formula, space group, functional, result
CsSbSiS4, P2_1/m, r2SCAN+rVV10 shifted to the HSE06 gap, calculated blueshift of the absorption onset from the bandgap 0.16 eV; direct optical absorption onset E_onset at 10 μm⁻¹ 3.17 eV; coefficient of direct absorption for 589 nm light 0.00 per μm; limiting efficiency of a 0.5-micrometre-thick solar cell based on the direct absorption spectrum 8.0 %
Fr3OsO4 (francium osmium oxide), I4/mmm, r²SCAN, N_v at room temperature 2.2e+20 cm^-3; spacing between the uppermost valence band and the next one of like spin 0.09 eV; magnitude of the VBM offset between spin channels 1.71 eV
Zn4MnS5 (zinc manganese sulfide), P3m1, r²SCAN, mean Bader basin volume V_Bader of Zn 13.2 Å3; mean Bader basin volume V_Bader of Mn 13.7 Å3; mean Bader basin volume V_Bader of S 26.6 Å3
V-W-Mn compound V2WMn, F-43m, r²SCAN, imaginary dielectric function ε_2 (interband only) at 0.5 eV 62; imaginary dielectric function ε_2 (interband only) at 0.75 eV 43; imaginary dielectric function ε_2 (interband only) at 1 eV 38; imaginary dielectric function ε_2 (interband only) at 1.25 eV 41; imaginary dielectric function ε_2 (interband only) at 1.5 eV 35; imaginary dielectric function ε_2 (interband only) at 2 eV 40